Computed values

| compound | symmetry | experiment | method | result |
|---|---|---|---|---|
| Mn₂Fe₆O₁₁ | P1, no. 1 | - | r2SCAN+rVV10, by a search for non-collinear orders | net moment μ_net with unconstrained spin directions 0.00 μB per formula unit |
| NaNi3F12 | P-1 | - | r2SCAN+U | heat of formation -1.8 eV per atom |
| ordered Cs₀.₅Na₁.₅ThF₆ | P3, no. 143 | - | DFT (r2SCAN) | G-modulus 13.2 GPa; elastic modulus (E) 34 GPa |
| BaMgGe | P4/nmm, no. 129 | density 4.56 g/cm³ (anti-PbFCl type, from cell volume, X-ray) | r2SCAN+rVV10 | volumetric mass density 4.58 g/cm^3; decomposition energy (negative if stable) -102 meV atom⁻¹; cohesive energy E_c 3.36 eV per atom; DOS at E_F 0.08 per eV per atom |
| BeAl₂C₂ | I-42d, no. 122 | - | DFT (r2SCAN) | volumetric mass density 2.89 g/cm^3; decomposition energy (negative if stable) -4 meV atom⁻¹; cohesive energy E_c 5.49 eV per atom |
| Mn₇CoGa₂ | Pmn2₁, no. 31 | - | DFT (r2SCAN) | volumetric mass density 6.93 g/cm^3; cohesive energy E_c 3.40 eV per atom; DOS at E_F 0.56 per eV per atom |
| Lu2BiO2F5 | Imm2 | - | hybrid DFT (HSE06) | theoretical band gap 5.6 eV |
| 3R-MoS₂ | - | - | r2SCAN+D4 | magnetic moment per atom 0.0 Bohr magnetons per atom |
| RbLiWO4 | Cc | - | DFT (r2SCAN) | heat of formation -2.4 eV per atom |
| SrCaPt | Pnma, no. 62 | - | DFT (r2SCAN) | heat of formation -0.8 eV per atom |
| Pt₂InSe₃ | R-3m, no. 166 | - | DFT (r2SCAN) | magnetic moment per atom 0.0 Bohr magnetons per atom |
| alpha′-Ca(BH4)2 | I-42d | Ca(BH4)2 (phase not stated): density 1.069 g/cm³ | hybrid DFT (HSE06) | theoretical lowest direct bandgap 6.67 eV; volumetric mass density 1.02 g/cm^3; decomposition energy (negative if stable) 21 meV atom⁻¹ |